DFT results

cubic Fr2NaAlCl6 in Fm-3m by HISS => calculated largest energy gap near the Fermi level 6.278 eV, calculated gap between the highest occupied and lowest unoccupied levels 6.278 eV
tetragonal ScHfGa6 in P4/mmm, neutral gallium vacancy (next to 8 Ga and 4 Hf), 32 atoms per supercell by r2SCAN+SOC => DOS near EF (about ±0.4 eV) 0.313 states/eV per atom
Sc2Te3 in R-3c, (0001) surface, 6.6 Å film by optPBE-vdW => ionization potential 4.88 eV
InNbO4 in P2/c, Cr substituting for In, 1 in 4 by HSE06 => ΔE_sub -1.26 eV
TaW4Ge2Si8 in I4/mmm, Al substituting for Si (site 2 of 4), 6.25% Al by AM05 => DOS near EF (about ±0.4 eV) 0.213 states/eV per atom
monoclinic Mg5MnS6 in C2/m, neutral magnesium vacancy (site 2 of 3), 36-atom supercell, referenced to the pure elements by r2SCAN => formation enthalpy 4.13 eV
LaRuFeSi2 in I-4m2, (100) surface, 8.2 Å film by MGGAC => WF 4.00 eV
cubic Sn4TeSe3 in Pm-3m by HISS (remark: doubtful: the cell and its end members may not have kept one structure) => excess enthalpy over a mechanical mixture of Fm-3m SnTe and Fm-3m SnSe 28.82 meV per atom
monoclinic Sn2Zr3Se8 in C2/m by r2SCAN0 => calculated largest energy gap near the Fermi level 1.995 eV, calculated gap between the highest occupied and lowest unoccupied levels 1.995 eV
Ni5SnGe in P4/mmm, Si substituting for Ge, 1 in 4 by r2SCAN => a 3.725 angstrom, unit-cell parameter c 6.388 angstrom, average distance from the dopant site to its 8 nearest neighbors 2.278 angstrom, relative change in mean atomic volume -0.815 %
monoclinic Y3LuSi4 in Cm by PBEsol => DOS near EF (about ±0.4 eV) 0.565 states/eV per atom, G_VRH 66.89 GPa, Hill Young's modulus EH 162.1 GPa, maximum zone-centre vibrational frequency of the computational cell 379.0 cm-1, polycrystalline Poisson's ratio ν (Hill average) 0.212, polycrystalline longitudinal elastic wave velocity vl 5.738 km/s
triclinic Sb2SeTe2 in P-1, iodine incorporated on the selenium sublattice (6-fold site), 1 in every 6 substituted by r2SCAN+D3(BJ) => calculated gap between the highest occupied and lowest unoccupied levels 0.000 eV
tetragonal Mg2ZnO3 in P4/nmm by rigid-ion Morse (force field) => atomic volume 9.4 Å3/atom
Bi3AsSe3 in P21/m, (010) surface, 8.4 Å film by HSE06 => ionization potential 5.29 eV
monoclinic CsTlF2 (0 0 1) in C2/m, t_film = 10.8 Å by r2SCAN => E_vac − E_CBM 1.56 eV
trigonal BaYCu2Ge2 in P-3m1, neutral germanium vacancy, 24-atom supercell, referenced to the pure elements by MACE-MPA-0 (machine-learned potential) => formation enthalpy 2.10 eV
monoclinic Ba2Ir3O8 in C2/m by MACE-MPA-0 (machine-learned potential) => atomic volume 15.6 Å3/atom
FeNb2S6, neutral sulfur vacancy (site 1 of 3) in a sheet, 27-atom supercell, referenced to the pure elements by HSE06 (remark: doubtful: it includes the strain energy of another functional's geometry) => formation enthalpy 2.18 eV
tetragonal Sr2NiO3Cl (1 0 0) in P4/nmm, t_film = 3.8 Å by PBEsol+DMFT => largest local d moment surviving at long times in the paramagnet 1.052 μ_B, largest instantaneous d-shell magnetic moment 1.494 μ_B, effective mass enhancement 2.984
tetragonal tribarium silicate in I4/mcm, niobium incorporated on the silicon sublattice, 1 in every 4 substituted by r2SCAN => ΔE_sub 3.58 eV
rhombohedral Hf4Zr2C5 in R-3m, vanadium incorporated on the hafnium sublattice (site 1 of 2), 1 in every 12 substituted by r2SCAN+SOC => DOS near EF (about ±0.4 eV) 0.412 states/eV per atom
Y2GaSi2 in P4/mbm, neutral H interstitial, 30-atom cell by HSEsol => DOS near EF (about ±0.4 eV) 0.300 states/eV per atom
trigonal Li2UN2 in P-3m1 by SCAN+rVV10 (remark: doubtful: it includes the strain energy of another functional's geometry) => ΔHf -1.05 eV atom⁻¹
tetragonal Hf3Fe2Cu (1 1 0) in P4/mmm, t_film = 6.6 Å by HSE06 => WF 4.10 eV
trigonal Hf2S3Se in P-3m1, two-dimensional structure, 2L by rev-vdW-DF2 => calculated min. direct gap 0.833 eV
Nb2Se3Te in P-6m2, As substituting for Te, 1 in 6 by r2SCAN+D3(BJ) => DOS near EF (about ±0.4 eV) 0.747 states/eV per atom
trigonal Ga6P4AsSb in P3m1, neutral phosphorus vacancy (site 4 of 4), 36-atom supercell, referenced to the pure elements by WC (remark: doubtful: it includes the strain energy of another functional's geometry) => formation enthalpy 3.16 eV
CsBi2F7, film, in (100) orientation,, thickness t ≈ 7 Å (ordered-cell indices), H substitution at the outermost F sites by HSE06 => calculated energy gap 4.88 eV
monoclinic Sr10Si10O in C2/m, calcium incorporated on the strontium sublattice (14-fold site), 1 in every 20 substituted by HSE06 => DOS near EF (about ±0.4 eV) 0.239 states/eV per atom
SrMg2Zn2In2 in R-3m, (11-20) surface, 9.2 Å film by GAM (remark: doubtful: it includes the strain energy of another functional's geometry) => surface energy per unit area 0.42 J m-2
tetragonal Cr3Al4 (1 0 0) in I4/mmm, t_film = 6.0 Å by PBEsol (remark: doubtful: the run may have ended in a false, metastable or unconverged electronic or spin state) => shortest interatomic contact 2.159 angstrom
tetragonal Zr2InAl (1 1 0) in P4/mmm, t_film = 4.3 Å by r2SCAN => DOS near EF (about ±0.2 eV) 1.781 states/eV per atom